## titanium indium boride Ti4In3B2 in P-6m2
DFT (r2SCAN) results
theoretical density: 6.42 g/cm3
E_compound − E_competing phases: 68 meV/atom
atomization energy per atom: 4.75 eV per atom
DOS at E_F: 0.52 per eV per atom

## Li2HgGaGeSb in P3m1
r²SCAN+D4 results
calculated electronic band gap: 0.00 eV

## MgSO3·5H2O in P1
hybrid DFT (HSE06) results
calculated smallest direct gap: 6.77 eV

## magnesium tin phosphide MgSnP2 in P21/c
DFT (r2SCAN) results
magnetic moment per atom: 0.00 μB/atom

## HfGeF8 in C2/c
PET-MAD, harmonic, on a structure that the potential relaxed and DFT didn't results
lowest Γ-point optical phonon frequency from a machine-learned potential (negative if imaginary): -38 cm⁻¹
ML-potential frequency of the top Gamma-point phonon excluding the LO shift: 764 cm⁻¹
lowest cell-doubling zone-boundary phonon frequency (MLIP, imaginary modes shown as negative): -30 cm⁻¹
frequency of the most unstable phonon mode with a machine-learned interatomic potential (negative, or 0 if all modes are stable): -38 cm⁻¹
phonon ω_max (MLIP): 778 cm⁻¹

## GdCu2AlCr8S16 in P-4m2
DFT (r2SCAN) results
maximum on-site magnetic moment: 6.98 Bohr magnetons
saturation magnetic polarisation J_s: 0.00 T
min(E_non-FM) − E_FM: -5 meV per magnetic atom

## NaMgScWO6 in R3
DFT (r2SCAN) results
theoretical density: 5.45 g/cm3
E_compound − E_competing phases: 33 meV/atom
atomization energy per atom: 6.03 eV per atom

## rocksalt cobalt(II) oxide
r²SCAN+U fit to orders results
magnon bandwidth W from a fit to the energies of magnetic configurations: 68 meV
Weiss temperature θ from a fit to spin-configuration energies: -198 K
magnon velocity v_m by energy-mapping analysis: 19.7 km s⁻¹
mean-field T_N from exchange constants fitted to magnetic orderings: 351 K
expt.: Curie-Weiss temperature -330 K (MgO type)

## sodium thorium iron silicide NaThFe4Si4 in P4/mmm
DFT (r2SCAN) results
calculated electronic band gap: 0.00 eV

## zirconium tungsten boride Zr2W3B3 in Cmcm
DFT (r2SCAN) results
theoretical density: 12.12 g/cm3
E_compound − E_competing phases: 157 meV/atom
atomization energy per atom: 7.20 eV per atom
DOS at E_F: 0.26 per eV per atom

## Na-Au-Sn compound NaAu3Sn4 in P63mc
DFT (r2SCAN) results
theoretical density: 9.42 g/cm3
E_compound − E_competing phases: 22 meV/atom
atomization energy per atom: 3.24 eV per atom
DOS at E_F: 0.28 per eV per atom

## lithium aluminum silicide LiAlSi2 in Imm2
DFT (r2SCAN) results
theoretical density: 2.07 g/cm3
E_compound − E_competing phases: 73 meV/atom

## SbO2F in P21/c
diffusion Monte Carlo on cohesion (with LDA's fixed nodes) results
cohesive energy E_coh from diffusion quantum Monte Carlo: 4.11 eV per atom

## strontium scandium oxide SrScO in Cmcm
DFT (r2SCAN) results
remark: the magnetic order is undecided
magnetic moment per atom: 0.03 μB/atom

## tungsten rhenium osmium carbide WRe2OsC2 in P3m1
DFT (r2SCAN) results
ΔE_f: 0.00 eV per atom

## vanadium platinum carbide V3PtC2 in P63/mmc
DFT (r2SCAN) results
rigidity modulus: 119.7 GPa
modulus of elasticity in tension: 312 GPa